DFT results

At the RPBE ΔSCF on r2SCAN+rVV10 geometries level, a C atom (in C2H5; bonded to 3 H and C) of the adsorbed product of the step ZnEt2 → ZnEt* + Et* on Ru(0001), with a quarter layer of O in hcp hollows (2×2) (coverage 0.99 per nm²) (remark: not checked against measurements; the product may have lower forms) shows a ΔE_B(C 1s) relative to C bonded to 3 H and C in ZnEt2(g), after adding the adsorbate-free surface's work function Φ of -0.96 eV.

According to hybrid DFT (HSE06), an adatom of Pt on free-standing monolayer 1T-HfS2 (remark: such sites, shapes and spins missed their lab check) has a N_↑ − N_↓ (q = +2) of 0.0 μ_B, a nearest-neighbor Pt–S distance in charge state +2 of 2.12 angstrom, a z(Pt) − z(outer atomic plane), charge state q = +2 of 0.40 angstrom, a Bader partial charge on the Pt atom, cell charge +2 of -0.06 e, a N_↑ − N_↓ (q = +1) of 1 μ_B and a nearest-neighbor Pt–S distance in charge state +1 of 2.26 angstrom.